Simulation summary

* Cd3SeTe2 in P3m1: DFT (LDA) lowest optical phonon frequency at Γ (imaginary shown as negative) 28.36 cm^-1
* SnSiO4 in P2: SevenNet-l3i5+D3(BJ) (machine-learned potential) lowest optical phonon frequency at Γ (imaginary shown as negative) 62.39 cm^-1
* Pt2Hg3Sn in R3m: PET-MAD-S 1.6 (machine-learned potential) lowest optical phonon frequency at Γ (imaginary shown as negative) 33.55 cm^-1
* Sn2NP in R-3m: PET-OMat-S (machine-learned potential) lowest optical phonon frequency at Γ (imaginary shown as negative) -99.09 cm^-1